Relaxed structures from a DFT study of interstitial Ru in MgZn3Se4 (P-43m)

They can include metastable forms and reference structures, such as a clean host or a free molecule. Learned potentials proposed many of the starting structures, and made any amorphous part.

A periodic cell (Mg12RuSe48Zn36, charge +1, net moment 1 μB), relaxed in r2SCAN:
97
Lattice="5.7376 11.4751 5.7376 5.7376 5.7376 -11.4751 -5.7376 11.4751 -5.7376" pbc="T T T"
Se 1.309 18.678 -15.744
Zn 2.651 17.17 -14.29
Zn 2.848 22.899 -14.329
Se 1.398 15.696 -12.901
Mg 5.702 11.519 -11.485
Zn 2.853 20.096 -11.517
Mg 5.74 22.965 -11.468
Zn 2.854 14.328 -11.447
Mg -0.035 17.201 -11.427
Se 4.249 10.019 -10.036
Se 1.424 12.95 -9.982
Se -1.481 15.708 -9.961
Se 4.279 15.742 -10.031
Se 1.499 18.666 -10.031
Se 4.264 21.465 -10.037
Zn 5.646 8.636 -8.571
Zn 2.883 11.495 -8.639
Zn 5.763 14.332 -8.643
Zn 2.891 17.209 -8.62
Zn 0.025 20.049 -8.613
Zn 5.724 20.074 -8.617
Zn 2.865 22.928 -8.616
Zn 8.593 22.952 -8.607
Zn 5.701 25.786 -8.628
Zn -2.877 11.456 -8.547
Zn 0.002 14.354 -8.528
Se 1.551 9.935 -7.28
Se 4.249 7.171 -7.193
Se 7.169 9.995 -7.214
Se 4.293 12.944 -7.236
Se 1.506 15.746 -7.201
Se 7.21 15.726 -7.232
Se 4.271 18.679 -7.205
Se 9.97 18.681 -7.236
Se 1.474 21.459 -7.215
Se 7.186 21.488 -7.219
Se 4.253 24.402 -7.209
Se -1.462 12.924 -7.043
Zn -2.874 8.667 -5.754
Mg 0.197 11.398 -5.812
Zn 8.593 14.319 -5.757
Zn -3.095 14.385 -5.782
Zn 2.939 14.367 -5.762
Mg 5.754 17.201 -5.761
Mg 11.386 17.173 -5.777
Zn 8.585 20.084 -5.755
Zn 2.883 8.573 -5.719
Mg 5.729 11.474 -5.736
Mg 0.009 17.162 -5.741
Zn 2.861 20.069 -5.734
Mg 5.718 22.941 -5.733
Zn 2.862 25.806 -5.731
Se 1.432 7.229 -4.256
Se 4.292 9.973 -4.271
Se -1.464 10.169 -4.282
Ru -1.486 12.935 -4.277
Se 1.566 12.915 -4.292
Se 7.207 12.925 -4.279
Se -1.478 15.635 -4.27
Se 9.973 15.715 -4.271
Se 4.298 15.752 -4.261
Se 1.451 18.662 -4.271
Se 7.211 18.67 -4.284
Se 4.25 21.486 -4.245
Zn 2.863 5.755 -2.883
Zn 0.005 8.681 -2.859
Zn 5.756 14.33 -2.875
Zn 2.907 17.245 -2.883
Zn 8.585 17.191 -2.87
Zn -0.019 20.061 -2.884
Zn 5.736 20.061 -2.901
Zn 2.944 11.445 -2.846
Zn 0.209 14.378 -2.84
Se -1.474 12.95 -1.574
Se 1.4 4.308 -1.514
Se 4.288 7.172 -1.467
Se -1.483 7.254 -1.498
Se 1.506 10.011 -1.467
Se 4.305 12.938 -1.454
Se 7.201 15.731 -1.454
Se -1.479 18.645 -1.491
Se 1.43 21.475 -1.472
Se 1.533 15.78 -1.439
Se 4.272 18.716 -1.45
Zn 2.892 8.585 -0.01
Mg 0 11.46 -0.048
Mg 5.767 11.456 0.011
Zn 2.896 14.316 0.017
Mg 5.732 17.212 -0.001
Se 1.499 7.177 1.449
Se 1.44 12.937 1.44
Se 4.269 9.998 1.457
Se 7.229 12.927 1.501
Se 4.26 15.748 1.468
Se 1.494 18.71 1.454
Zn 2.85 11.465 2.836
Zn 5.708 14.318 2.841

A periodic cell (Mg6RuSe24Zn18, net moment 2 μB), relaxed in r2SCAN:
49
Lattice="-5.7376 -5.7376 5.7376 -5.7376 5.7376 5.7376 -5.7376 0 -11.4751" pbc="T T T"
Se -9.953 -1.437 -7.198
Se -7.218 1.502 -7.21
Zn -8.637 -2.945 -5.769
Mg -5.746 0.029 -5.774
Mg -11.43 0.009 -5.723
Zn -8.601 2.913 -5.743
Se -10.308 -4.598 -4.629
Se -12.932 -1.438 -4.278
Se -9.969 1.506 -4.266
Se -7.142 -1.395 -4.173
Ru -8.986 -3.217 -3.249
Zn -11.5 -2.95 -2.972
Zn -2.891 0.071 -2.927
Zn -11.434 2.892 -2.87
Zn -8.527 0.152 -2.815
Se -12.912 1.478 -1.504
Se -9.987 4.293 -1.461
Se -7.153 -4.124 -1.431
Se -9.885 -1.38 -1.432
Se -4.175 -1.407 -1.44
Se -7.143 1.581 -1.421
Mg -11.474 0.024 -0.007
Mg -5.718 0.019 -0.02
Zn -8.604 2.919 0.027
Zn -8.546 -2.774 0.106
Se -10.026 -4.214 1.433
Se -4.234 1.482 1.425
Se -12.927 -1.445 1.463
Se -7.141 -1.391 1.535
Se -9.987 1.494 1.47
Se -7.205 4.305 1.482
Zn -14.408 0.002 2.786
Zn -5.719 2.837 2.808
Zn -11.444 -2.809 2.863
Zn -5.678 -2.828 2.891
Zn -2.854 0.037 2.856
Zn -8.573 0.065 2.891
Zn -11.342 2.942 2.906
Se -7.265 -4.186 4.192
Se -4.252 4.229 4.181
Se -9.994 -1.399 4.255
Se -7.17 1.503 4.293
Mg -6.044 5.48 5.433
Zn -8.606 -2.801 5.729
Mg -11.506 0.016 5.718
Zn -8.617 2.84 5.769
Se -10.035 1.466 7.206
Se -7.249 4.222 7.237
Zn -8.598 0.023 8.582

A periodic cell (Mg6RuSe24Zn18, charge +3, net moment 1 μB), relaxed in HSE06:
49
Lattice="-5.7376 -5.7376 5.7376 -5.7376 5.7376 5.7376 -5.7376 0 -11.4751" pbc="T T T"
Se -7.181 1.47 -7.182
Zn -8.818 -2.688 -5.96
Zn -8.644 2.89 -5.795
Mg -5.759 -0.003 -5.703
Mg -11.453 5.688 -5.748
Se -9.826 -4.292 -4.295
Se -7.2 -1.664 -4.287
Se -9.979 1.473 -4.272
Se -12.901 -1.456 -4.246
Se -12.901 4.255 -4.213
Zn -11.482 -2.885 -2.869
Zn -8.596 -0.002 -2.892
Zn -2.807 0.058 -2.865
Zn -11.481 2.819 -2.853
Zn -5.513 -2.712 -2.664
Se -9.891 -1.578 -1.583
Se -7.217 1.48 -1.519
Se -10.108 4.183 -1.372
Se -4.165 -1.339 -1.35
Se -12.989 1.443 -1.274
Mg -11.31 -0.176 -0.191
Zn -8.606 -2.897 0.004
Mg -5.762 0.069 0.031
Zn -8.601 2.844 -0.008
Se -7.243 -1.462 1.417
Se -12.935 -1.285 1.45
Ru -12.926 1.448 1.436
Se -7.253 4.264 1.442
Se -10.016 -4.273 1.462
Se -10.216 1.443 1.471
Se -4.259 1.502 1.463
Zn -5.781 -2.877 2.822
Zn -2.843 0.055 2.825
Zn -5.773 2.85 2.831
Zn -11.419 -2.843 2.899
Zn -8.633 -0.08 2.905
Zn -14.467 -0.199 3.054
Se -12.897 1.446 4.124
Se -4.389 -1.329 4.157
Se -7.278 1.483 4.212
Se -7.149 -4.252 4.304
Se -9.996 -1.495 4.304
Se -4.313 4.233 4.253
Mg -5.804 0.081 5.733
Zn -8.566 -2.876 5.761
Mg -11.436 -0.042 5.753
Zn -8.565 2.857 5.782
Se -9.994 1.467 7.224
Zn -8.669 -0.081 8.609

A periodic cell (Mg6RuSe24Zn18, charge +2), relaxed in HSE06 with forces of up to 0.11 eV/Å left:
49
Lattice="-5.7376 -5.7376 5.7376 -5.7376 5.7376 5.7376 -5.7376 0 -11.4751" pbc="T T T"
Se -7.184 1.481 -7.18
Zn -8.778 -2.72 -5.901
Zn -8.621 2.912 -5.761
Mg -5.767 -0.005 -5.699
Mg -11.442 5.704 -5.73
Se -9.864 -4.293 -4.28
Se -7.195 -1.626 -4.281
Se -9.987 1.478 -4.267
Se -12.911 -1.453 -4.246
Se -12.908 4.257 -4.227
Zn -11.468 -2.892 -2.886
Zn -8.581 -0.008 -2.908
Zn -2.821 0.049 -2.878
Zn -11.494 2.817 -2.839
Zn -5.555 -2.717 -2.717
Se -9.9 -1.563 -1.577
Se -7.217 1.483 -1.51
Se -4.176 -1.362 -1.367
Se -10.1 4.192 -1.375
Se -12.967 1.437 -1.289
Mg -11.327 -0.155 -0.167
Zn -8.586 -2.906 -0.023
Mg -5.765 0.052 0.017
Zn -8.623 2.83 0.012
Se -7.236 -1.466 1.426
Se -12.929 -1.298 1.45
Ru -12.924 1.441 1.449
Se -7.236 4.266 1.437
Se -10.018 -4.262 1.453
Se -10.188 1.44 1.463
Se -4.263 1.484 1.46
Zn -5.775 -2.88 2.832
Zn -2.843 0.043 2.844
Zn -5.765 2.851 2.839
Zn -11.447 -2.828 2.875
Zn -8.655 -0.054 2.875
Zn -14.474 -0.165 3.017
Se -12.903 1.447 4.13
Se -4.37 -1.357 4.184
Se -7.261 1.465 4.22
Se -7.158 -4.271 4.302
Se -9.999 -1.493 4.295
Se -4.302 4.244 4.261
Mg -11.453 -0.027 5.726
Mg -5.786 0.066 5.739
Zn -8.572 -2.876 5.758
Zn -8.57 2.846 5.777
Se -10.004 1.452 7.218
Zn -8.642 -0.047 8.633

A periodic cell (Mg6RuSe24Zn18, net moment 2 μB), relaxed in HSE06:
49
Lattice="-5.7376 -5.7376 5.7376 -5.7376 5.7376 5.7376 -5.7376 0 -11.4751" pbc="T T T"
Se -7.217 1.485 -7.205
Zn -8.685 -2.775 -5.79
Mg -5.745 0.042 -5.73
Zn -8.618 2.873 -5.728
Se -10.051 -4.269 -4.262
Se -7.21 -1.398 -4.267
Se -10.035 1.487 -4.259
Zn -11.496 -2.861 -2.879
Zn -8.612 0.037 -2.866
Zn -2.859 0.02 -2.873
Zn -11.509 2.861 -2.851
Zn -5.747 2.876 -2.86
Zn -5.685 -2.782 -2.792
Zn -14.355 0.004 -2.841
Se -9.972 -1.501 -1.508
Se -7.211 -4.269 -1.422
Se -4.243 -1.42 -1.416
Se -12.938 1.45 -1.433
Se -7.218 1.491 -1.446
Se -10.053 4.247 -1.421
Mg -11.417 -0.074 -0.061
Zn -8.602 -2.863 0.017
Mg -5.767 0.018 0.019
Mg -0.004 -0.003 0.005
Zn -8.62 2.865 0.035
Se -10.01 -4.252 1.48
Se -12.931 -1.465 1.452
Se -1.476 -1.458 1.473
Se -7.217 -1.449 1.485
Ru -12.974 1.505 1.492
Se -10.043 1.452 1.462
Se -4.285 1.478 1.467
Se -7.206 4.275 1.48
Zn -5.763 -2.873 2.866
Zn -14.409 -0.075 2.936
Zn -8.638 0.005 2.878
Zn -2.867 0.023 2.858
Zn -5.748 2.868 2.884
Se -4.322 -1.414 4.245
Se -7.209 -4.268 4.287
Se -10.024 -1.462 4.285
Se -7.225 1.469 4.279
Se -4.284 4.271 4.282
Zn -8.616 -2.86 5.743
Mg -11.479 -0.001 5.75
Mg -5.768 0.023 5.762
Zn -8.611 2.858 5.766
Se -7.228 -1.449 7.213
Se -10.023 1.463 7.224

A periodic cell (Mg6RuSe24Zn18, charge -1, net moment 1 μB), relaxed in HSE06 with forces of up to 0.15 eV/Å left:
49
Lattice="-5.7376 -5.7376 5.7376 -5.7376 5.7376 5.7376 -5.7376 0 -11.4751" pbc="T T T"
Zn -8.547 -0.026 -8.657
Se -9.96 -1.467 -7.248
Se -7.186 1.421 -7.232
Zn -8.555 -2.988 -5.928
Mg -5.707 -0.023 -5.771
Zn -8.587 2.76 -5.765
Mg -11.437 -0.059 -5.739
Se -10.395 -4.281 -4.326
Se -9.957 1.381 -4.288
Se -12.892 4.218 -4.294
Se -7.064 -1.367 -4.116
Ru -8.323 -3.554 -3.533
Zn -2.799 0.015 -2.938
Zn -5.673 2.746 -2.886
Zn -11.374 2.827 -2.927
Zn -11.47 -2.753 -2.766
Zn -8.648 -0.087 -2.745
Se -12.851 1.382 -1.65
Se -15.691 -1.512 -1.5
Se -9.971 4.221 -1.461
Se -7.06 -4.069 -1.368
Se -4.104 -1.392 -1.409
Se -7.175 1.436 -1.438
Se -10.172 -1.304 -1.306
Zn -8.661 -2.74 -0.065
Mg -5.708 -0.028 -0.005
Zn -8.573 2.824 0.008
Mg -12.365 0.741 0.772
Se -9.938 -4.3 1.394
Se -12.855 -1.683 1.406
Se -4.226 1.443 1.434
Se -7.146 4.246 1.442
Se -7.193 -1.436 1.47
Se -9.974 1.454 1.475
Zn -5.703 -2.841 2.822
Zn -14.308 -0.203 2.755
Zn -5.69 2.829 2.846
Zn -8.591 -0.003 2.872
Zn -11.267 2.945 2.921
Se -7.172 -4.251 4.202
Se -10 -1.499 4.238
Se -7.15 1.435 4.271
Mg -5.8 5.629 5.593
Zn -8.577 -2.886 5.702
Mg -11.475 -0.024 5.668
Zn -8.553 2.816 5.749
Se -7.219 -1.477 7.165
Se -10.033 1.442 7.157
Zn -8.614 -0.018 8.526

A periodic cell (Mg6RuSe24Zn18, charge +4), relaxed in HSE06 with forces of up to 0.10 eV/Å left:
49
Lattice="-5.7376 -5.7376 5.7376 -5.7376 5.7376 5.7376 -5.7376 0 -11.4751" pbc="T T T"
Se -7.198 1.396 -7.233
Zn -8.634 -2.577 -5.724
Mg -5.752 0.014 -5.691
Zn -8.609 2.614 -5.726
Se -10.056 -4.292 -4.285
Se -7.182 -1.447 -4.227
Se -10.038 1.391 -4.234
Zn -11.191 3.171 -3.15
Zn -2.904 0 -2.858
Zn -5.696 -2.839 -2.845
Zn -8.556 0.011 -2.843
Zn -11.769 -2.551 -2.562
Zn -5.42 2.617 -2.585
Se -9.947 -1.48 -1.466
Se -4.291 -1.421 -1.462
Se -7.217 1.508 -1.462
Se -7.164 -4.197 -1.431
Se -13.041 1.397 -1.435
Se -10.014 4.275 -1.4
Se -15.452 -1.197 -1.178
Mg -11.219 0.037 0.041
Mg -5.744 0.013 0.007
Mg -0.249 0.002 -0.008
Zn -8.569 2.882 0.038
Zn -8.555 -2.843 0.066
Ru -14.192 0.239 0.244
Se -9.988 -4.267 1.429
Se -13.04 -1.441 1.406
Se -1.552 -1.515 1.503
Se -7.196 -1.423 1.479
Se -9.952 1.528 1.527
Se -4.264 1.501 1.474
Se -7.221 4.337 1.462
Zn -6.076 2.583 2.575
Zn -5.795 -2.87 2.853
Zn -8.581 -0.004 2.877
Zn -2.935 -0.003 2.857
Zn -14.332 0.054 3.166
Se -7.264 -4.237 4.235
Se -4.325 -1.453 4.234
Se -9.989 -1.405 4.3
Se -7.237 1.478 4.321
Zn -8.637 -2.87 5.71
Mg -11.486 0.014 5.734
Mg -5.756 0.004 5.702
Zn -8.686 2.881 5.692
Se -7.213 -1.472 7.151
Se -10.073 1.519 7.17
Zn -8.65 0.036 8.352

A periodic cell (Mg6RuSe24Zn18, charge -2), relaxed in HSE06 with forces of up to 0.11 eV/Å left:
49
Lattice="-5.7376 -5.7376 5.7376 -5.7376 5.7376 5.7376 -5.7376 0 -11.4751" pbc="T T T"
Se -7.148 1.453 -7.331
Se -9.918 -1.458 -7.237
Se -9.975 4.213 -7.228
Zn -8.403 -2.861 -5.761
Mg -11.444 -0.083 -5.76
Mg -5.662 0.063 -5.825
Zn -8.568 2.72 -5.804
Se -10.248 -4.018 -4.52
Se -7.192 -1.195 -4.297
Se -10.018 1.403 -4.313
Ru -8.163 -3.665 -3.313
Zn -2.809 -0.016 -2.917
Zn -5.673 2.718 -2.916
Zn -11.477 2.783 -2.93
Zn -11.39 -2.731 -2.833
Zn -8.702 -0.047 -2.773
Se -12.878 1.381 -1.55
Se -4.229 -1.466 -1.549
Se -7.157 1.401 -1.459
Se -10.053 4.119 -1.426
Se -10.163 -1.294 -1.304
Se -6.957 -4.023 -1.23
Zn -8.632 -2.73 -0.076
Mg -5.708 -0.085 -0.03
Zn -8.552 2.778 -0.011
Mg -12.374 0.67 0.909
Se -9.891 -4.289 1.398
Se -12.925 -1.759 1.445
Se -9.918 1.391 1.423
Se -4.249 1.435 1.403
Se -7.149 4.223 1.438
Se -7.17 -1.443 1.515
Zn -11.461 2.881 2.667
Zn -2.829 -0.018 2.801
Zn -5.707 2.813 2.848
Zn -5.685 -2.849 2.877
Zn -14.386 -0.204 2.91
Zn -8.578 0.001 2.884
Se -7.164 -4.298 4.232
Se -9.996 -1.518 4.226
Se -7.163 1.443 4.292
Zn -8.567 -2.891 5.698
Mg -11.439 -0.051 5.7
Zn -8.632 2.852 5.686
Mg -5.703 5.688 5.698
Se -7.188 4.23 7.142
Se -7.247 -1.446 7.175
Se -10.02 1.453 7.183
Zn -8.618 0.006 8.582

A periodic cell (Mg6RuSe24Zn18, charge +1, net moment 1 μB), relaxed in HSE06:
49
Lattice="-5.7376 -5.7376 5.7376 -5.7376 5.7376 5.7376 -5.7376 0 -11.4751" pbc="T T T"
Se -7.228 -1.514 -9.918
Zn -8.626 0.02 -8.583
Se -7.259 1.474 -7.126
Zn -8.854 -2.818 -5.769
Mg -11.508 0.049 -5.682
Mg -5.766 -0.027 -5.719
Zn -8.642 2.939 -5.694
Se -10.163 -4.292 -4.256
Se -7.191 -1.61 -4.285
Se -10 1.483 -4.218
Zn -8.567 -0.032 -2.899
Zn -2.839 0.037 -2.916
Zn -11.59 -2.876 -2.841
Zn -14.395 -0.015 -2.785
Zn -11.502 2.825 -2.776
Se -9.947 -1.549 -1.568
Se -7.142 1.476 -1.56
Se -4.18 -1.428 -1.444
Se -10.033 4.216 -1.394
Se -12.975 1.441 -1.295
Zn -8.568 -2.905 -0.073
Mg -11.279 -0.072 -0.103
Mg -0.107 -0.059 0.008
Mg -5.718 0.02 -0.031
Zn -8.492 2.854 -0.03
Se -10.003 -4.26 1.413
Se -7.179 -1.495 1.393
Se -12.924 -1.291 1.446
Ru -12.943 1.44 1.44
Se -9.9 1.434 1.412
Se -7.165 4.3 1.431
Se -4.268 1.472 1.463
Zn -5.765 -2.89 2.841
Zn -11.422 -2.795 2.819
Zn -8.528 -0.04 2.849
Zn -5.742 2.866 2.85
Zn -14.545 -0.049 2.925
Zn -11.234 2.894 2.892
Se -12.892 1.445 4.141
Se -9.958 -1.462 4.244
Se -7.216 -4.259 4.271
Se -4.371 -1.413 4.25
Se -7.198 1.474 4.264
Se -4.327 4.263 4.304
Mg -11.423 -0.002 5.685
Zn -8.6 -2.857 5.753
Zn -8.584 2.838 5.773
Se -7.246 -1.427 7.248
Se -10.004 1.452 7.226

A periodic cell (Mg6RuSe24Zn18, charge +4), relaxed in DD-RSH-CAM with forces of up to 0.16 eV/Å left:
49
Lattice="-5.7376 -5.7376 5.7376 -5.7376 5.7376 5.7376 -5.7376 0 -11.4751" pbc="T T T"
Se -7.186 1.39 -7.229
Zn -8.617 -2.581 -5.731
Mg -5.746 0.018 -5.682
Zn -8.61 2.599 -5.725
Se -9.985 -4.331 -4.309
Se -7.172 -1.437 -4.23
Se -10.039 1.395 -4.22
Zn -11.207 3.169 -3.136
Zn -5.702 -2.85 -2.851
Zn -2.908 0.005 -2.861
Zn -8.544 0.012 -2.829
Zn -11.769 -2.552 -2.56
Zn -5.424 2.622 -2.578
Se -9.943 -1.488 -1.466
Se -4.303 -1.409 -1.462
Se -7.156 -4.208 -1.419
Se -13.015 1.375 -1.391
Se -7.208 1.509 -1.442
Se -10.032 4.27 -1.382
Se -15.58 -1.318 -1.297
Mg -11.217 0.023 0.044
Mg -5.741 0.014 0.013
Mg -0.26 0.016 -0.006
Zn -8.539 -2.835 0.073
Ru -14.309 0.1 0.096
Zn -8.568 2.893 0.057
Se -9.998 -4.255 1.427
Se -13.041 -1.397 1.387
Se -1.544 -1.495 1.499
Se -7.185 -1.407 1.488
Se -9.954 1.516 1.523
Se -4.271 1.51 1.467
Se -7.205 4.354 1.466
Zn -6.049 2.623 2.605
Zn -5.791 -2.858 2.867
Zn -8.571 0.014 2.893
Zn -2.944 0.006 2.854
Zn -14.335 0.043 3.175
Se -7.263 -4.233 4.244
Se -4.326 -1.435 4.25
Se -10.002 -1.385 4.303
Se -7.217 1.494 4.339
Zn -8.64 -2.848 5.709
Mg -11.474 0.032 5.748
Mg -5.742 0.021 5.712
Zn -8.685 2.902 5.694
Se -7.19 -1.465 7.144
Se -10.063 1.528 7.181
Zn -8.631 0.035 8.345

A periodic cell (Mg6RuSe24Zn18, charge +3, net moment 1 μB), relaxed in DD-RSH-CAM:
49
Lattice="-5.7376 -5.7376 5.7376 -5.7376 5.7376 5.7376 -5.7376 0 -11.4751" pbc="T T T"
Se -7.171 1.462 -7.17
Zn -8.839 -2.67 -5.972
Zn -8.642 2.891 -5.792
Mg -5.763 -0.009 -5.695
Mg -11.449 5.685 -5.744
Se -9.817 -4.309 -4.304
Se -7.191 -1.675 -4.296
Se -9.986 1.462 -4.278
Se -12.889 -1.445 -4.249
Se -12.888 4.263 -4.21
Zn -11.477 -2.897 -2.879
Zn -8.59 -0.009 -2.901
Zn -2.8 0.067 -2.86
Zn -11.484 2.808 -2.847
Zn -5.499 -2.695 -2.655
Se -9.892 -1.582 -1.585
Se -7.212 1.471 -1.517
Se -4.161 -1.317 -1.33
Se -10.126 4.173 -1.348
Se -12.986 1.43 -1.249
Mg -11.299 -0.191 -0.195
Zn -8.601 -2.912 -0.005
Mg -5.762 0.075 0.035
Zn -8.6 2.834 0
Se -7.244 -1.456 1.399
Se -12.934 -1.27 1.444
Ru -12.919 1.437 1.433
Se -7.248 4.28 1.431
Se -10.024 -4.281 1.456
Se -10.231 1.434 1.465
Se -4.267 1.506 1.455
Zn -5.787 -2.872 2.815
Zn -2.843 0.064 2.822
Zn -5.776 2.858 2.83
Zn -11.422 -2.839 2.895
Zn -8.635 -0.078 2.9
Zn -14.487 -0.213 3.068
Se -4.41 -1.306 4.149
Se -12.884 1.431 4.108
Se -7.277 1.483 4.216
Se -7.133 -4.253 4.318
Se -10.003 -1.487 4.308
Se -4.32 4.239 4.261
Mg -11.434 -0.04 5.749
Mg -5.81 0.087 5.73
Zn -8.564 -2.868 5.762
Zn -8.56 2.863 5.789
Se -10.001 1.463 7.216
Zn -8.669 -0.078 8.613

A periodic cell (Mg6RuSe24Zn18, charge +2), relaxed in DD-RSH-CAM:
49
Lattice="-5.7376 -5.7376 5.7376 -5.7376 5.7376 5.7376 -5.7376 0 -11.4751" pbc="T T T"
Se -7.177 1.473 -7.172
Zn -8.788 -2.711 -5.91
Zn -8.621 2.914 -5.762
Mg -5.765 -0.008 -5.698
Mg -11.446 5.698 -5.732
Se -9.867 -4.31 -4.296
Se -7.185 -1.625 -4.291
Se -9.991 1.47 -4.275
Se -12.9 -1.445 -4.25
Se -12.898 4.261 -4.219
Zn -11.463 -2.902 -2.892
Zn -8.581 -0.014 -2.911
Zn -2.816 0.057 -2.868
Zn -11.492 2.809 -2.833
Zn -5.546 -2.709 -2.707
Se -9.911 -1.559 -1.569
Se -7.213 1.474 -1.507
Se -4.179 -1.349 -1.356
Se -10.106 4.192 -1.364
Se -12.972 1.428 -1.287
Mg -11.326 -0.162 -0.169
Zn -8.585 -2.919 -0.032
Mg -5.762 0.058 0.022
Zn -8.624 2.823 0.017
Se -7.237 -1.461 1.407
Ru -12.918 1.432 1.441
Se -7.239 4.277 1.431
Se -10.022 -4.271 1.451
Se -12.926 -1.296 1.451
Se -10.193 1.429 1.465
Se -4.27 1.491 1.456
Zn -5.776 -2.871 2.824
Zn -2.846 0.052 2.841
Zn -5.771 2.859 2.837
Zn -11.446 -2.826 2.878
Zn -8.654 -0.055 2.875
Zn -14.484 -0.17 3.027
Se -12.885 1.428 4.131
Se -4.379 -1.345 4.181
Se -7.262 1.469 4.225
Se -7.145 -4.264 4.311
Se -10 -1.488 4.303
Se -4.314 4.246 4.265
Mg -11.447 -0.031 5.73
Mg -5.79 0.071 5.733
Zn -8.569 -2.869 5.76
Zn -8.567 2.856 5.782
Se -10.007 1.454 7.212
Zn -8.647 -0.051 8.633

A periodic cell (Mg6RuSe24Zn18, charge +1, net moment 1 μB), relaxed in DD-RSH-CAM:
49
Lattice="-5.7376 -5.7376 5.7376 -5.7376 5.7376 5.7376 -5.7376 0 -11.4751" pbc="T T T"
Zn -8.618 0.024 -8.591
Se -7.243 1.464 -7.123
Zn -8.843 -2.812 -5.789
Mg -11.505 0.047 -5.689
Mg -5.769 -0.03 -5.714
Zn -8.638 2.933 -5.701
Se -10.142 -4.3 -4.27
Se -7.187 -1.601 -4.289
Se -12.969 -1.421 -4.239
Se -10.004 1.473 -4.229
Se -12.947 4.233 -4.19
Zn -8.567 -0.038 -2.901
Zn -2.838 0.042 -2.911
Zn -11.578 -2.882 -2.849
Zn -14.391 -0.01 -2.796
Zn -11.5 2.819 -2.782
Se -9.961 -1.54 -1.557
Se -7.146 1.466 -1.547
Se -4.184 -1.409 -1.425
Se -10.047 4.215 -1.38
Se -12.97 1.432 -1.288
Zn -8.571 -2.912 -0.078
Mg -11.287 -0.08 -0.092
Mg -0.094 -0.052 0.004
Mg -5.726 0.024 -0.023
Zn -8.502 2.849 -0.022
Se -10.013 -4.268 1.408
Se -7.185 -1.488 1.384
Se -12.923 -1.302 1.448
Ru -12.937 1.438 1.442
Se -9.922 1.43 1.423
Se -7.165 4.308 1.427
Se -4.275 1.469 1.457
Zn -5.766 -2.883 2.834
Zn -11.428 -2.803 2.826
Zn -14.544 -0.067 2.931
Zn -8.536 -0.04 2.857
Zn -11.237 2.916 2.905
Zn -5.741 2.87 2.853
Se -12.887 1.437 4.135
Se -4.375 -1.399 4.243
Se -7.203 -4.26 4.279
Se -9.971 -1.456 4.256
Se -7.195 1.471 4.27
Se -4.327 4.272 4.307
Mg -11.433 0.001 5.684
Zn -8.601 -2.857 5.752
Zn -8.58 2.845 5.774
Se -10.011 1.448 7.212

A periodic cell (Mg6RuSe24Zn18, net moment 2 μB), relaxed in DD-RSH-CAM with forces of up to 0.10 eV/Å left:
49
Lattice="-5.7376 -5.7376 5.7376 -5.7376 5.7376 5.7376 -5.7376 0 -11.4751" pbc="T T T"
Mg -5.739 -0.001 -11.469
Se -7.21 1.481 -7.197
Zn -8.688 -2.775 -5.792
Mg -5.75 0.039 -5.726
Zn -8.618 2.875 -5.726
Se -10.048 -4.276 -4.27
Se -7.203 -1.406 -4.273
Se -10.04 1.48 -4.264
Zn -11.493 -2.866 -2.883
Zn -8.609 0.035 -2.87
Zn -2.859 0.023 -2.874
Zn -11.511 2.86 -2.85
Zn -5.749 2.879 -2.86
Zn -5.684 -2.781 -2.789
Zn -14.355 0.007 -2.84
Se -9.975 -1.498 -1.505
Se -7.203 -4.277 -1.425
Se -4.245 -1.409 -1.406
Se -12.936 1.447 -1.425
Se -7.213 1.485 -1.441
Se -10.065 4.248 -1.409
Mg -11.416 -0.073 -0.062
Zn -8.599 -2.867 0.013
Mg -5.768 0.02 0.02
Zn -8.621 2.864 0.037
Se -10.018 -4.256 1.473
Se -12.929 -1.455 1.45
Se -1.469 -1.451 1.467
Se -7.214 -1.443 1.478
Se -10.051 1.449 1.46
Ru -12.965 1.495 1.484
Se -4.291 1.474 1.461
Se -7.2 4.281 1.474
Zn -5.764 -2.873 2.865
Zn -14.414 -0.073 2.941
Zn -8.639 0.008 2.878
Zn -2.866 0.026 2.858
Zn -5.748 2.868 2.884
Se -4.332 -1.403 4.247
Se -7.202 -4.274 4.293
Se -10.03 -1.456 4.291
Se -7.22 1.464 4.284
Se -4.29 4.277 4.288
Zn -8.615 -2.86 5.743
Mg -11.481 0.001 5.748
Mg -5.769 0.024 5.762
Zn -8.611 2.857 5.768
Se -7.222 -1.443 7.208
Se -10.03 1.455 7.218

A periodic cell (Mg6RuSe24Zn18, charge -1, net moment 1 μB), relaxed in DD-RSH-CAM:
49
Lattice="-5.7376 -5.7376 5.7376 -5.7376 5.7376 5.7376 -5.7376 0 -11.4751" pbc="T T T"
Zn -8.545 -0.025 -8.659
Se -9.963 -1.461 -7.244
Se -7.178 1.418 -7.234
Se -9.964 4.226 -7.231
Zn -8.564 -2.974 -5.903
Mg -5.697 -0.01 -5.78
Zn -8.585 2.765 -5.768
Mg -11.436 -0.056 -5.743
Se -10.377 -4.297 -4.347
Se -9.963 1.38 -4.297
Se -12.89 4.214 -4.296
Se -7.062 -1.356 -4.162
Ru -8.317 -3.535 -3.508
Zn -2.801 0.012 -2.939
Zn -11.374 2.829 -2.919
Zn -5.674 2.752 -2.889
Zn -11.459 -2.761 -2.779
Zn -8.645 -0.091 -2.761
Se -12.861 1.392 -1.628
Se -9.969 4.234 -1.459
Se -7.056 -4.11 -1.353
Se -4.123 -1.388 -1.406
Se -7.167 1.427 -1.444
Se -10.169 -1.303 -1.31
Zn -8.658 -2.747 -0.072
Mg -5.71 -0.022 -0.003
Zn -8.578 2.818 0
Mg -12.364 0.754 0.784
Se -9.94 -4.304 1.393
Se -12.861 -1.661 1.407
Se -4.234 1.438 1.433
Se -7.148 4.24 1.436
Se -7.183 -1.437 1.462
Se -9.984 1.456 1.476
Zn -5.702 -2.845 2.824
Zn -14.311 -0.181 2.761
Zn -5.695 2.827 2.847
Zn -8.596 -0.008 2.865
Zn -11.288 2.95 2.925
Se -7.169 -4.26 4.208
Se -10 -1.501 4.245
Se -7.151 1.424 4.271
Mg -5.802 5.627 5.598
Zn -8.574 -2.891 5.705
Mg -11.463 -0.036 5.682
Zn -8.557 2.814 5.743
Se -7.21 -1.47 7.158
Se -10.027 1.437 7.158
Zn -8.611 -0.021 8.537
